r2SCAN meta-GGA predicts that the 193Ir Mössbauer spectrum of Nb12IrSn3 (space group Pmmm) has a Mössbauer quadrupole splitting of iridium of -0.29 mm/s, a V<sub>zz</sub> at the Ir nucleus of -1.70 ×10²¹ V/m² and an iridium electric field gradient (EFG) asymmetry parameter of 0.89. HSE06 hybrid DFT gives O on Sb's site in BaAgSb (space group P63/mmc) a (0/-) level relative to the valence band maximum of 0.00 eV and a (0/-) level's depth below the conduction band minimum of 0.51 eV. r2SCAN meta-GGA gives Ga<sub>2</sub>Se<sub>2</sub>S (space group #9) a √⟨u²⟩ per Cartesian component for Se at 0 K of 0.043 Å and a √⟨u²⟩ per Cartesian component for S at 0 K of 0.059 Å. r2SCAN meta-GGA predicts that the Mössbauer signal from 197Au nuclei in ZrPtAu (space group #63) has a Mössbauer quadrupole splitting of gold of -1.43 mm/s, a V<sub>zz</sub> at the Au nucleus of -13.4 ×10²¹ V/m² and a gold electric field gradient (EFG) asymmetry parameter of 0.11. r2SCAN with HSE06 band edges predicts that the TiAl–InAlAs<sub>2</sub> (110) interface (remark: this method failed a lab check: a barrier's change between two contacts on one III–V crystal; this method failed a lab check: a barrier's change between two nitrides or other such compounds on Si or Ge) has a φ<sub>Bn</sub> of 0.54 eV and a φ<sub>Bp</sub> of 0.82 eV. r2SCAN + spin-orbit coupling gives Mn3NiRh12 (space group P4/mmm) a magnetic anisotropy energy density of -1.00 MJ/m³ and a magnetocrystalline anisotropy energy of -0.34 meV per magnetic atom. r2SCAN meta-GGA gives CaRuIrSi<sub>2</sub> (space group #119) an abs(C<sub>Q</sub>) for Ru of 50.9 MHz, a frequency of the uppermost Ru NQR line of 15.3 MHz, a V<sub>zz</sub> at the Ir nucleus of 19.3 ×10²¹ V/m², an iridium electric field gradient (EFG) asymmetry parameter of 0.00, an abs(C<sub>Q</sub>) for Ir of 381 MHz and a frequency of the uppermost Ir NQR line of 191 MHz. r2SCAN meta-GGA gives Zr2Mn2In (space group Cmmm) a θ<sub>CW</sub> of 9.9 K. r2SCAN meta-GGA predicts that CsRbRe<sub>2</sub>O<sub>8</sub> (space group #166) has a cesium electric field gradient (EFG) asymmetry parameter of 0.00. HSE06 + spin-orbit coupling predicts that Sr2Zn2O2TeS (space group P3m1) has an intrinsic carrier concentration n<sub>i</sub> at T = 600 K of 7.8e+13 cm⁻³. r2SCAN + spin-orbit coupling predicts that FeRu<sub>4</sub>ZnGa<sub>2</sub> (space group #123) has a magnetic anisotropy energy density of 0.16 MJ/m³ and a magnetocrystalline anisotropy energy of 0.11 meV per magnetic atom. r2SCAN meta-GGA predicts that Ti2Mn2Ir2GaAl (space group C222) has an abs(C<sub>Q</sub>) for Ir of 49.3 MHz and a frequency of the uppermost Ir NQR line of 25.3 MHz. r2SCAN+rVV10 predicts that the Cu (111)–ζ-Fe2N-type W<sub>2</sub>C (101) interface has an equilibrium wetting angle θ<sub>eq</sub> of 28 deg. r2SCAN+rVV10 predicts that Rb<sub>3</sub>Au<sub>3</sub>As<sub>2</sub> (space group #166) has a V<sub>zz</sub> at the Au nucleus of -47.9 ×10²¹ V/m², a gold electric field gradient (EFG) asymmetry parameter of 0.15, an abs(C<sub>Q</sub>) for Au of 634 MHz, a frequency of the uppermost Au NQR line of 318 MHz and a V<sub>zz</sub> at the As nucleus of -0.28 ×10²¹ V/m². r2SCAN with HSE06 band edges gives a La antisite on the Tm site in orthorhombic perovskite LaTmO<sub>3</sub> (in the growth regime where the defect forms most readily) (remark: further charges may be stable) a defect formation energy at mid-gap of 0.99 eV. r2SCAN+rVV10 predicts that Rb2AuTaTe4 (space group Fddd) has an abs(C<sub>Q</sub>) for Au of 199 MHz and a frequency of the uppermost Au NQR line of 99.7 MHz.